DFT results

compound, symmetry, theory, remark, ΔEf [eV atom⁻¹]
monoclinic ordered Cd₀.₂₅Hg₀.₇₅O, Pm, rev-vdW-DF2, -, -0.56
monoclinic Sr₂PdTeO₆, C2/m, MACE-MPA-0 (machine-learned potential), -, -1.93
TiRuCoGe, F-43m, PET-OMat-S (machine-learned potential), -, -0.52
double perovskite LiLa₂ReO₆, -, r²SCAN+rVV10, doubtful: it includes the strain energy of another functional's geometry, -2.91
orthorhombic LiCuIn₄As₂S₄, Pmn2₁, PET-OMat-S (machine-learned potential), -, -0.53
hexagonal SrCaNiSi₃, P6̄2m, SevenNet-l3i5 (machine-learned potential), -, -0.50
rhombohedral SrMgBiI, R3̄m, rVV10, -, -1.13
half-Heusler HfRhAs, F4̄3m, r2SCAN meta-GGA, -, -1.08